Simulation summary

When Ge2Bi2S5 (space group P-3m1) is calculated with r2SCAN+rVV10, the effective mass of electrons is 0.23 m_e. When MgZn5Se6 (space group P-62m) is calculated with B3LYP, the calculated E_g (direct) is 1.404 eV. We ran HSEsol on C49-TiSi₂ and found that its calculated bandgap is 0.00 eV. As measured, it has a band gap of 0 eV (C49, metallic, no gap). When In₄SnS₄ (space group Pa3̄, #205) is calculated with PBEsol, the mean atomic volume is 26.4 A^3/atom.